Relaxed structures from a DFT study of interstitial Au at the 30° Shockley partial in Si (Fd-3m)

They can include metastable forms and reference structures, such as a clean host or a free molecule. Learned potentials proposed many of the starting structures, and made any amorphous part.

The defect in the perfect supercell (AuSi576, net moment 1 μB), relaxed in r2SCAN:
577
Lattice="20.0042 -18.8602 0 20.0042 18.8602 0 0 0 15.3993" pbc="T T T"
Si 20.003 -16.501 0.001
Si 22.225 -15.718 0.001
Si 15.558 -13.356 0
Si 22.222 -13.361 0.001
Si 17.781 -12.572 0
Si 24.444 -12.576 0.002
Si 11.114 -10.214 -0.001
Si 17.779 -10.215 0
Si 24.427 -10.218 0.008
Si 13.336 -9.428 0
Si 20 -9.43 0.001
Si 26.64 -9.429 0.02
Si 13.336 -7.071 0
Si 20.003 -7.074 0
Si 26.662 -7.071 0.004
Si 8.891 -6.285 0
Si 15.559 -6.287 0
Si 22.224 -6.287 0.001
Si 28.879 -6.275 0.015
Si 8.891 -3.928 0
Si 15.56 -3.93 0
Si 22.227 -3.93 0
Si 28.89 -3.919 0.003
Si 35.568 -3.92 0.002
Si 4.445 -3.144 0
Si 11.114 -3.143 0
Si 17.783 -3.146 0
Si 24.449 -3.142 0
Si 31.105 -3.112 0.019
Si 4.444 -0.787 0
Si 11.114 -0.786 0
Si 17.784 -0.789 0
Si 24.45 -0.785 0
Si 31.112 -0.762 0.008
Si 37.787 -0.78 0
Si 0.001 0.002 0.001
Si 6.666 -0.003 0
Si 13.337 -0.002 0
Si 20.006 -0.001 0
Si 26.672 0.003 0
Si 33.341 0.008 0.002
Si 6.664 2.353 0.001
Si 13.338 2.355 0.001
Si 20.007 2.356 0
Si 26.673 2.36 0
Si 33.34 2.364 0.001
Si 8.887 3.137 0
Si 15.563 3.135 0.003
Si 22.229 3.143 0
Si 28.894 3.149 0
Si 35.563 3.148 0
Si 8.884 5.493 0.002
Si 15.567 5.49 0.004
Si 22.229 5.5 0
Si 28.895 5.505 0
Si 11.11 6.264 0.005
Si 17.786 6.283 0.001
Si 24.451 6.288 0
Si 31.118 6.29 0
Si 11.091 8.612 0.034
Si 17.794 8.641 0.003
Si 24.453 8.645 -0.001
Si 20.013 9.43 0.002
Si 26.674 9.433 -0.001
Si 13.358 11.82 0.034
Si 20.007 11.787 0.001
Si 26.673 11.79 0
Si 15.579 12.584 0.004
Si 22.229 12.574 0
Si 22.227 14.931 0
Si 17.785 15.723 0
Si 13.401 9.384 0.104
Si 18.891 -15.716 1.925
Si 18.89 -13.359 1.926
Si 25.558 -13.361 1.926
Si 14.447 -12.571 1.925
Si 21.112 -12.574 1.926
Si 14.446 -10.214 1.925
Si 21.104 -10.217 1.929
Si 27.774 -10.218 1.929
Si 10.003 -9.428 1.924
Si 16.668 -9.429 1.925
Si 23.323 -9.43 1.932
Si 29.995 -9.43 1.941
Si 10.003 -7.071 1.924
Si 16.669 -7.073 1.925
Si 23.332 -7.072 1.928
Si 30.005 -7.072 1.926
Si 12.225 -6.286 1.924
Si 18.892 -6.288 1.925
Si 25.554 -6.286 1.929
Si 32.224 -6.276 1.94
Si 5.557 -3.928 1.925
Si 12.225 -3.929 1.925
Si 18.894 -3.932 1.924
Si 25.56 -3.928 1.926
Si 32.228 -3.919 1.929
Si 7.78 -3.143 1.925
Si 14.448 -3.145 1.925
Si 21.116 -3.144 1.925
Si 27.781 -3.136 1.928
Si 34.452 -3.139 1.926
Si 1.111 -0.785 1.925
Si 7.779 -0.786 1.925
Si 14.449 -0.788 1.925
Si 21.117 -0.787 1.924
Si 27.782 -0.779 1.927
Si 34.452 -0.782 1.926
Si 3.334 0 1.925
Si 10.002 -0.002 1.925
Si 16.673 -0.006 1.925
Si 23.339 0 1.925
Si 30.001 0.015 1.932
Si 36.674 0.003 1.925
Si 3.332 2.357 1.925
Si 10.002 2.355 1.926
Si 16.675 2.35 1.927
Si 23.34 2.357 1.924
Si 30.003 2.37 1.929
Si 36.673 2.36 1.925
Si 5.555 3.142 1.926
Si 12.228 3.136 1.928
Si 18.896 3.14 1.926
Si 25.562 3.145 1.925
Si 32.228 3.149 1.926
Si 12.228 5.492 1.931
Si 18.898 5.498 1.926
Si 25.563 5.503 1.924
Si 32.228 5.505 1.925
Si 7.777 6.285 1.926
Si 14.459 6.255 1.939
Si 21.12 6.286 1.926
Si 27.784 6.291 1.924
Si 21.124 8.643 1.926
Si 27.786 8.647 1.924
Si 16.705 9.43 1.938
Si 23.345 9.431 1.925
Si 16.68 11.788 1.93
Si 23.341 11.788 1.925
Si 18.901 12.574 1.928
Si 25.562 12.575 1.924
Si 18.894 14.932 1.925
Si 21.116 15.718 1.925
Si 14.507 8.603 2.01
Si 20.003 -16.502 3.85
Si 15.557 -13.358 3.85
Si 11.113 -10.213 3.849
Si 13.335 -9.428 3.849
Si 13.335 -7.071 3.85
Si 8.892 -6.285 3.849
Si 15.558 -6.287 3.849
Si 8.891 -3.928 3.85
Si 15.56 -3.931 3.849
Si 28.895 -3.927 3.85
Si 35.564 -3.928 3.85
Si 4.446 -3.142 3.85
Si 11.114 -3.144 3.85
Si 17.783 -3.148 3.849
Si 4.446 -0.785 3.85
Si 17.785 -0.793 3.849
Si 37.785 -0.785 3.85
Si 0 0.001 3.85
Si 6.668 0 3.85
Si 20.006 -0.003 3.849
Si 20.008 2.354 3.849
Si 22.23 3.142 3.849
Si 35.562 3.146 3.85
Si 22.232 5.5 3.849
Si 24.453 6.289 3.849
Si 31.117 6.29 3.85
Si 24.457 8.646 3.848
Si 26.677 9.433 3.848
Si 26.674 11.79 3.849
Si 17.782 15.718 3.85
Si 22.225 -15.717 3.85
Si 22.224 -13.36 3.85
Si 17.779 -12.573 3.85
Si 24.447 -12.574 3.851
Si 17.776 -10.216 3.851
Si 24.443 -10.217 3.852
Si 19.996 -9.431 3.852
Si 26.665 -9.431 3.853
Si 20.001 -7.074 3.851
Si 26.67 -7.073 3.85
Si 22.223 -6.286 3.852
Si 28.893 -6.286 3.851
Si 22.226 -3.929 3.85
Si 24.449 -3.142 3.85
Si 31.116 -3.136 3.852
Si 11.114 -0.787 3.85
Si 24.45 -0.785 3.85
Si 31.116 -0.778 3.852
Si 13.338 -0.005 3.851
Si 26.671 0.004 3.851
Si 33.34 0.004 3.85
Si 6.668 2.357 3.85
Si 13.339 2.351 3.852
Si 26.672 2.362 3.851
Si 33.339 2.361 3.85
Si 8.891 3.142 3.85
Si 15.566 3.128 3.855
Si 28.892 3.152 3.852
Si 8.891 5.5 3.85
Si 15.571 5.482 3.86
Si 28.894 5.508 3.851
Si 11.115 6.284 3.851
Si 17.789 6.282 3.853
Si 11.114 8.641 3.854
Si 17.804 8.641 3.86
Si 13.336 9.431 3.869
Si 20.022 9.43 3.855
Si 13.34 11.789 3.853
Si 20.012 11.788 3.852
Si 15.562 12.574 3.85
Si 22.232 12.575 3.851
Si 22.228 14.932 3.85
Si 18.891 -15.716 5.775
Si 18.89 -13.359 5.774
Si 25.56 -13.36 5.775
Si 14.445 -12.572 5.774
Si 21.113 -12.574 5.775
Si 14.444 -10.214 5.775
Si 21.11 -10.217 5.775
Si 27.782 -10.217 5.775
Si 10.003 -9.427 5.774
Si 16.664 -9.43 5.775
Si 23.331 -9.43 5.775
Si 10.003 -7.071 5.775
Si 16.668 -7.073 5.775
Si 23.336 -7.073 5.775
Si 30.007 -7.073 5.775
Si 12.225 -6.286 5.775
Si 18.89 -6.288 5.775
Si 25.559 -6.287 5.775
Si 32.229 -6.286 5.775
Si 5.558 -3.927 5.775
Si 12.225 -3.929 5.775
Si 18.893 -3.932 5.775
Si 25.561 -3.929 5.775
Si 32.229 -3.926 5.774
Si 7.78 -3.142 5.775
Si 14.449 -3.147 5.775
Si 21.115 -3.144 5.775
Si 27.783 -3.141 5.774
Si 34.452 -3.141 5.774
Si 1.111 -0.785 5.774
Si 7.78 -0.785 5.775
Si 14.45 -0.791 5.775
Si 21.117 -0.787 5.775
Si 27.783 -0.783 5.775
Si 34.451 -0.784 5.774
Si 3.334 0.001 5.775
Si 10.003 -0.001 5.775
Si 16.675 -0.012 5.775
Si 23.338 0.001 5.775
Si 30.004 0.008 5.774
Si 36.674 0.001 5.774
Si 16.68 2.341 5.775
Si 3.333 2.358 5.775
Si 10.003 2.357 5.775
Si 23.34 2.358 5.775
Si 30.004 2.364 5.775
Si 36.673 2.359 5.774
Si 5.556 3.143 5.775
Si 12.227 3.14 5.775
Si 18.898 3.138 5.775
Si 25.561 3.147 5.775
Si 32.227 3.147 5.775
Si 12.227 5.497 5.775
Si 18.902 5.495 5.775
Si 25.562 5.504 5.774
Si 32.227 5.504 5.774
Si 7.779 6.286 5.775
Si 14.451 6.279 5.775
Si 21.123 6.285 5.775
Si 27.783 6.293 5.774
Si 14.457 8.638 5.774
Si 21.135 8.642 5.774
Si 27.785 8.649 5.774
Si 10.002 9.429 5.775
Si 16.679 9.43 5.775
Si 23.352 9.432 5.774
Si 16.675 11.788 5.775
Si 23.344 11.789 5.775
Si 18.897 12.574 5.775
Si 25.565 12.576 5.775
Si 18.894 14.932 5.774
Si 21.116 15.718 5.775
Si 20.003 -16.502 7.699
Si 22.225 -15.717 7.699
Si 15.557 -13.358 7.699
Si 22.224 -13.36 7.699
Si 17.779 -12.573 7.699
Si 24.447 -12.574 7.699
Si 11.113 -10.213 7.7
Si 17.775 -10.216 7.698
Si 24.443 -10.217 7.698
Si 13.335 -9.428 7.7
Si 19.996 -9.43 7.697
Si 26.665 -9.431 7.697
Si 13.335 -7.071 7.7
Si 20.001 -7.074 7.699
Si 26.67 -7.073 7.7
Si 8.892 -6.285 7.7
Si 15.558 -6.287 7.7
Si 22.223 -6.286 7.698
Si 28.893 -6.285 7.699
Si 8.891 -3.928 7.7
Si 15.56 -3.931 7.7
Si 22.227 -3.929 7.699
Si 28.895 -3.927 7.699
Si 35.564 -3.928 7.699
Si 4.446 -3.142 7.699
Si 11.114 -3.144 7.7
Si 17.783 -3.148 7.701
Si 24.449 -3.142 7.699
Si 31.116 -3.136 7.697
Si 4.446 -0.785 7.699
Si 11.114 -0.787 7.699
Si 17.785 -0.792 7.701
Si 24.45 -0.785 7.699
Si 31.116 -0.778 7.697
Si 37.785 -0.785 7.699
Si 0 0.001 7.699
Si 6.668 0 7.699
Si 13.338 -0.005 7.699
Si 20.006 -0.003 7.7
Si 26.671 0.005 7.698
Si 33.34 0.004 7.699
Si 6.668 2.357 7.699
Si 13.34 2.351 7.698
Si 20.008 2.355 7.7
Si 26.672 2.362 7.699
Si 33.339 2.361 7.699
Si 8.891 3.142 7.7
Si 15.566 3.128 7.694
Si 22.23 3.143 7.7
Si 35.562 3.146 7.699
Si 28.892 3.153 7.697
Si 8.891 5.5 7.7
Si 15.571 5.481 7.689
Si 22.232 5.5 7.7
Si 28.894 5.508 7.698
Si 11.115 6.284 7.699
Si 17.789 6.282 7.697
Si 24.453 6.288 7.7
Si 31.117 6.291 7.699
Si 11.114 8.641 7.697
Si 17.804 8.641 7.689
Si 24.457 8.646 7.7
Si 13.336 9.431 7.679
Si 20.022 9.43 7.694
Si 26.677 9.433 7.7
Si 13.34 11.789 7.696
Si 20.012 11.788 7.697
Si 26.674 11.79 7.7
Si 15.562 12.574 7.699
Si 22.232 12.575 7.698
Si 22.228 14.932 7.699
Si 17.782 15.718 7.699
Si 14.509 8.602 9.535
Si 18.891 -15.716 9.624
Si 18.89 -13.359 9.623
Si 25.558 -13.361 9.623
Si 14.447 -12.571 9.624
Si 21.111 -12.574 9.623
Si 14.446 -10.214 9.624
Si 21.104 -10.217 9.621
Si 27.775 -10.218 9.621
Si 10.003 -9.428 9.625
Si 16.668 -9.429 9.624
Si 23.323 -9.43 9.617
Si 29.995 -9.429 9.61
Si 10.003 -7.071 9.625
Si 16.669 -7.073 9.625
Si 23.332 -7.073 9.623
Si 30.005 -7.072 9.624
Si 12.225 -6.286 9.625
Si 18.892 -6.288 9.625
Si 25.554 -6.286 9.621
Si 32.224 -6.276 9.609
Si 5.557 -3.928 9.624
Si 12.225 -3.929 9.625
Si 18.894 -3.932 9.625
Si 25.56 -3.928 9.623
Si 32.228 -3.919 9.62
Si 7.78 -3.143 9.624
Si 14.448 -3.145 9.625
Si 21.116 -3.144 9.625
Si 27.781 -3.136 9.621
Si 34.452 -3.139 9.623
Si 1.111 -0.785 9.624
Si 7.779 -0.786 9.624
Si 14.449 -0.788 9.625
Si 21.117 -0.787 9.625
Si 27.782 -0.779 9.622
Si 34.452 -0.781 9.623
Si 3.334 0 9.624
Si 10.002 -0.001 9.624
Si 16.673 -0.006 9.624
Si 23.339 0 9.625
Si 30.002 0.016 9.617
Si 36.674 0.003 9.624
Si 3.333 2.357 9.624
Si 10.002 2.355 9.624
Si 16.675 2.35 9.623
Si 23.34 2.357 9.625
Si 30.003 2.37 9.62
Si 36.673 2.36 9.624
Si 5.555 3.142 9.624
Si 12.228 3.136 9.622
Si 18.896 3.14 9.624
Si 25.562 3.146 9.624
Si 32.228 3.149 9.623
Si 12.228 5.492 9.62
Si 18.898 5.498 9.624
Si 25.563 5.503 9.625
Si 32.228 5.505 9.624
Si 7.777 6.285 9.624
Si 14.459 6.254 9.611
Si 21.12 6.286 9.624
Si 27.784 6.291 9.625
Si 21.124 8.643 9.623
Si 27.786 8.647 9.625
Si 16.705 9.431 9.61
Si 23.345 9.431 9.624
Si 16.68 11.788 9.619
Si 23.341 11.788 9.624
Si 18.901 12.574 9.621
Si 25.563 12.575 9.624
Si 18.894 14.932 9.624
Si 21.116 15.718 9.624
Si 13.404 9.382 11.441
Si 20.003 -16.501 11.549
Si 22.225 -15.718 11.549
Si 15.558 -13.356 11.549
Si 22.222 -13.361 11.548
Si 17.781 -12.572 11.549
Si 24.443 -12.576 11.547
Si 11.114 -10.214 11.549
Si 17.779 -10.215 11.549
Si 24.426 -10.219 11.541
Si 13.336 -9.428 11.549
Si 20 -9.43 11.549
Si 26.64 -9.429 11.531
Si 13.336 -7.071 11.549
Si 20.003 -7.073 11.549
Si 26.662 -7.071 11.546
Si 8.891 -6.285 11.55
Si 15.559 -6.287 11.55
Si 22.224 -6.287 11.549
Si 28.88 -6.276 11.536
Si 8.891 -3.928 11.549
Si 15.56 -3.93 11.55
Si 22.227 -3.93 11.55
Si 28.891 -3.919 11.546
Si 35.567 -3.92 11.547
Si 4.445 -3.144 11.549
Si 11.114 -3.143 11.549
Si 17.783 -3.146 11.55
Si 24.449 -3.143 11.549
Si 31.105 -3.111 11.53
Si 4.444 -0.787 11.549
Si 11.114 -0.786 11.549
Si 17.784 -0.789 11.55
Si 24.451 -0.785 11.549
Si 31.112 -0.761 11.541
Si 37.788 -0.78 11.548
Si 0.001 0.002 11.549
Si 6.666 -0.003 11.549
Si 13.337 -0.002 11.549
Si 20.006 -0.001 11.55
Si 26.672 0.003 11.549
Si 33.341 0.009 11.547
Si 6.664 2.353 11.549
Si 13.338 2.355 11.549
Si 20.007 2.356 11.549
Si 26.673 2.36 11.549
Si 33.34 2.365 11.548
Si 8.886 3.137 11.549
Si 15.563 3.135 11.547
Si 22.229 3.143 11.549
Si 28.894 3.149 11.549
Si 35.563 3.148 11.549
Si 8.884 5.493 11.548
Si 15.567 5.491 11.546
Si 22.23 5.501 11.549
Si 28.895 5.505 11.549
Si 11.111 6.264 11.546
Si 17.786 6.284 11.549
Si 24.451 6.288 11.549
Si 31.118 6.29 11.549
Si 11.093 8.612 11.516
Si 17.794 8.641 11.546
Si 24.453 8.646 11.549
Si 20.014 9.43 11.546
Si 26.674 9.433 11.55
Si 13.359 11.819 11.515
Si 20.007 11.787 11.548
Si 26.673 11.79 11.549
Si 15.579 12.584 11.545
Si 22.229 12.574 11.549
Si 22.226 14.931 11.549
Si 17.785 15.723 11.549
Si 18.895 -15.711 13.474
Si 18.893 -13.355 13.474
Si 25.543 -13.376 13.474
Si 14.447 -12.571 13.474
Si 21.115 -12.572 13.474
Si 27.665 -10.257 13.475
Si 14.447 -10.214 13.474
Si 21.11 -10.215 13.474
Si 29.87 -9.479 13.476
Si 10.003 -9.428 13.474
Si 16.669 -9.429 13.474
Si 23.331 -9.429 13.475
Si 10.003 -7.071 13.474
Si 16.669 -7.072 13.474
Si 23.335 -7.072 13.475
Si 29.962 -7.04 13.476
Si 12.225 -6.286 13.474
Si 18.892 -6.288 13.475
Si 25.557 -6.286 13.475
Si 32.23 -6.138 13.475
Si 5.556 -3.928 13.474
Si 12.225 -3.929 13.474
Si 18.894 -3.931 13.475
Si 25.561 -3.928 13.474
Si 32.228 -3.8 13.473
Si 7.779 -3.143 13.474
Si 14.448 -3.144 13.474
Si 21.116 -3.144 13.474
Si 27.782 -3.139 13.474
Si 34.474 -3.112 13.474
Si 1.108 -0.788 13.474
Si 7.779 -0.786 13.474
Si 14.449 -0.787 13.474
Si 21.117 -0.787 13.474
Si 27.783 -0.781 13.474
Si 34.461 -0.762 13.474
Si 3.33 -0.005 13.474
Si 10.002 -0.001 13.474
Si 16.672 -0.003 13.474
Si 23.339 0 13.474
Si 30.004 0.009 13.474
Si 36.683 0.014 13.474
Si 3.326 2.35 13.474
Si 10.001 2.356 13.475
Si 16.673 2.353 13.474
Si 23.34 2.358 13.474
Si 30.005 2.365 13.474
Si 36.678 2.369 13.474
Si 5.547 3.131 13.474
Si 12.226 3.139 13.475
Si 18.895 3.141 13.474
Si 25.562 3.146 13.474
Si 32.229 3.147 13.474
Si 12.226 5.495 13.475
Si 18.896 5.499 13.474
Si 25.562 5.503 13.474
Si 32.229 5.504 13.474
Si 7.759 6.256 13.475
Si 14.455 6.262 13.475
Si 21.119 6.286 13.474
Si 27.784 6.29 13.474
Si 14.494 8.611 13.473
Si 21.121 8.644 13.474
Si 27.785 8.647 13.474
Si 16.695 9.43 13.474
Si 23.342 9.431 13.474
Au 12.214 10.229 13.468
Si 16.675 11.788 13.474
Si 23.34 11.788 13.474
Si 18.897 12.574 13.474
Si 25.562 12.575 13.474
Si 18.892 14.932 13.474
Si 21.114 15.716 13.474
